First-principles data

Task: estimate the HSE (33% exact exchange) defect energies in mass action result for GaAs grown at 1000 °C with anion share 0.5, incorporating 45% GaP and 10^18.18 magnesium atoms per cm³.
Answer: log10 of the holes per cm³ 18.10, log10 of the compensating charge per cm³ 13.77, log10 of the solubility per cm³ 18.86 and supersaturation -0.347 eV

Q: What does DFT (r2SCAN) give for a neutral missing Cd atom (v<sub>Cd</sub>) in K<sub>4</sub>CdBeO<sub>4</sub> in I222 (Cd-rich growth conditions)?
A: The formation energy is 2.63 eV.

Task: estimate the DFT (r2SCAN) result for Th<sub>3</sub>N<sub>2</sub>Te<sub>2</sub>F<sub>2</sub> in P-3m1.
Answer: formation energy -2.49 eV/atom

Task: estimate the DFT (r2SCAN) result for SmNi4Sb in Cmmm, no. 65 (remark: 4f moments left out; the magnetic order is undecided).
Answer: magnetic moment 0.08 μB/atom

Task: estimate the PBEsol result for Si: silicon with 1 C, 1 O, 1 Si and 1 H added, structure f14f3b.
Answer: energy from the start -2.64 eV

Q: What does DFT (r2SCAN) give for Cs3NbF8 in I-42m?
A: The magnetic moment is 0.00 μB/atom.

Task: estimate the DFT-PBE result for BaSn<sub>2</sub> in P-3m1.
Answer: magnetic moment 0.00 μB/atom

Task: estimate the DFT (r2SCAN) result for NaLuO<sub>2</sub> in C2/c.
Answer: static dielectric constant 14.6

Q: What does hybrid DFT (HSE06) give for A-type Sc<sub>2</sub>O<sub>3</sub>?
A: The theoretical band gap is 5.16 eV.
As measured, Sc2O3 (cubic, Ia-3) has a band gap of 6.0 eV.

Q: What does rev-vdW-DF2 give for ScSBr in Pmmn?
A: The volume is 25.2 Å³/atom.

Task: estimate the DFT (r2SCAN) result for the (001) surface of CaPdPtSi2 in I4mm.
Answer: surface energy 1.14 J/m2

Task: estimate the DFT (r2SCAN) result for TbTh2Al6 in P6/mmm.
Answer: volume 22.4 Å³/atom

Q: What does r2SCAN+rVV10 give for HfNiPb in F-43m?
A: The formation energy is -0.41 eV/atom.

Q: What does HSE06+D3 give for InAlI4 in C2/m?
A: The theoretical least direct gap is 2.09 eV, the density is 5.08 g/cm³ and the energy above competing phases is 105 meV/atom.

Task: estimate the DFT (r2SCAN) result for USn2Bi in P4/mmm.
Answer: formation energy -0.18 eV/atom

Q: What does DFT (r2SCAN) give for TmRhAl in Pnma?
A: The volume is 18.4 Å³/atom.